Calculated properties

Task: estimate the HSEsol result for CsTlMnCl6 (F-43m).
Answer: theoretical E_gap 0.7 eV

Q: What does r²SCAN give for CaSiO3 (R-3)?
A: The shear modulus of elasticity is 87 GPa and the Young's modulus (Y) is 223 GPa.

Task: estimate the r²SCAN result for the (21-31) surface of Nb2VMn3 (R-3m).
Answer: vacuum work function 3.9 eV

Task: estimate the r2SCAN with spin-orbit coupling result for GeSb2Po2Te2 (R-3m).
Answer: E_inv (r2SCAN, negative for inverted bands) -0.27 eV

Task: estimate the r²SCAN result for RuAgLaO4 (P21/c, no. 14).
Answer: magnetic moment per atom 0.0 μB per atom

Q: What does r²SCAN give for Nb3Ti2C (P-1, no. 2)?
A: The cell volume per atom is 16 A^3/atom.

Task: estimate the r²SCAN result for a (10-13) slab of MoNb7Ti2Te12S4 (P-6m2, no. 187).
Answer: γ_surf 0.6 J m⁻²

Q: What does r²SCAN give for ZrNbAl (Cm) (no spin)?
A: The cell volume per atom is 19 A^3/atom.

Task: estimate the r²SCAN result for FeNb2 (I4/mmm, no. 139).
Answer: maximum local magnetic moment 2.10 μ_B, magnetisation μ0M 0.20 T, absolute spin polarisation at the Fermi level 21 % and lowest energy among non-FM spin configurations, referenced to FM 62 meV per magnetic atom

Task: estimate the r²SCAN result for IrInO (R-3, no. 148).
Answer: E_f -1.0 eV atom⁻¹

Q: What does r²SCAN give for Sc9B (C2/m, no. 12) (remark: the magnetic order is undecided)?
A: The magnetic moment per atom is 0.6 μB per atom.

Task: estimate the r2SCAN+rVV10 result for ZrYAsS5 (P21, no. 4).
Answer: mass density 4.24 g/cc, energy above the lowest-energy combination of other phases 59 meV/atom and cohesion energy 5.05 eV atom⁻¹